Task: estimate the HSE06 on r²SCAN geometries result for an In atom (bonded to 5 O; 2.74 Å from the defect) at interstitial H (charge -1; as a hydroxyl; nearest metals Ga at 2.3 Å, In at 2.4 Å, In at 2.6 Å, Zn at 2.7 Å and In at 2.7 Å) in amorphous In-Ga-Zn oxide (In:Ga:Zn = 4:1:1) (remark: such values missed their lab check, which had only other elements; a learned potential made the glass; metals trap two of the electrons, and in HSE06 such forms are almost never as stable as charge +1).
Answer: ¹¹⁵In NMR quadrupolar coupling parameter C_Q -212 MHz

Q: What does r²SCAN-D4/SMD//B3LYP-D4 give for Ge–Ge oxidation in Ge(GeH3)F2–GeH3 (Ge cluster model) by CH3CO3H(aq) (3 further explicit waters, etchant at 1 mol/L, an alternative to the lowest path found, one-step oxidation) (remark: this method missed its lab check; ωB97M-V's barriers for Ge and SiGe are far above those from measured etch rates)?
A: The Gibbs free energy of activation ΔG‡ at 25 °C for the greatest climb from the reactants or any previously reached minimum is 58.3 kJ/mol.